Calculated properties

We ran PBEsol ΔSCF on r2SCAN+rVV10 geometries on a surface Ti atom (bonded to 8 Si, and to F of the adsorbate; 0.1 Å above the adsorbate-free surface's top heavy atom; one of 2 alike) beside reacted F2 (split into 2 × F (on Ti)) on bare C54-TiSi2(001) (coverage 0.64 per nm²) (remark: its lab check passed, but had no case like this; the thin slab distorts; the surface is metastable, as it has a lower form; its calibration, in a metal, may not carry over; other products may be lower) and found that its Ti 2p3/2 core-electron binding energy (CEBE) from EF on a scale anchored to one measured line is 454.45 eV.
When V_O–2F complex near the interface of a-Al2O3 on a-SiO2 (0.6 Å into the amorphous Al2O3 from interface 1) is calculated with HISS (remark: one site in one model; not checked against measurements), the E_bind(2 F) referenced to free atoms, positive for binding, q = 0 for both initial and final states is 10.66 eV and the binding energy against dissociation into 2 free F atoms (positive = bound), at EF = EC of amorphous Al2O3 is 10.66 eV.